Simulation summary

Task: estimate the rev-vdW-DF2 result for the reaction MoCp(CO)2(NO)* + O* → Mo(CO)2(NO)* + cyclo[CH(O)CHCHCHCH]* on Mo(321) precovered with 10.8 O per nm² (simulation cell of 1.67 nm² in the surface plane) (remark: this method missed its lab check on clean surfaces' barriers; the surface itself rearranges; the layer rearranges into a higher form than its reference, and a lower one may exist; only an estimate, as no saddle converged).
Answer: transition-state energy relative to the separately adsorbed reactants 5.57 eV

Task: estimate the optB88-vdW//rev-vdW-DF2 result for the conversion of adsorbed Ru(CH₂CHCH₂)₂ and adsorbed oxygen into adsorbed Ru(CH₂CHCH₂) and adsorbed CH₂CHCH₂O on Ru(0001) (remark: the same calculation in rev-vdW-DF2 missed its lab check; the saddle is only one stage's, and another may be higher; a lower path, on which other bonds change too, may exist; the barrier may be far too high, as the path may not begin at the reactant's lowest pose; DFT didn't follow the whole path).
Answer: transition-state energy relative to the separately adsorbed reactants 2.18 eV

Q: What does optB88-vdW//rev-vdW-DF2 give for the reaction Hf(CH3O)(MeCp)2(CH3)* + H* → Hf(MeCp)2(CH3)* + CH3OH* on Hf/N-terminated HfN(100) (remark: the same calculation in rev-vdW-DF2 missed its lab check; the barrier may be far too high, as the path may not begin at the reactant's lowest pose)?
A: The transition-state energy relative to the separately adsorbed reactants is 2.87 eV.

Task: estimate the r²SCAN+rVV10//rev-vdW-DF2 result for the surface reaction ZrBr₄* + SiH₃* → ZrBr₃* + SiH₃Br* on the Si-terminated ZrSi₂(021) surface (axes c < a < b) (remark: the same calculation in rev-vdW-DF2 missed its lab check; the saddle is only one stage's, and another may be higher; a lower path, on which other bonds change too, may exist; the barrier may be too low, as DFT didn't follow the whole path; DFT didn't follow the whole path).
Answer: transition-state energy relative to the separately adsorbed reactants 1.66 eV

Q: What does optB88-vdW//rev-vdW-DF2 give for NH₃_ads + Cl_ads → NH₂_ads + HCl_ads on mixed Al/Cu-terminated θ-CuAl₂(101) (remark: the same calculation in rev-vdW-DF2 missed its lab check)?
A: The transition-state energy relative to the separately adsorbed reactants is 1.38 eV.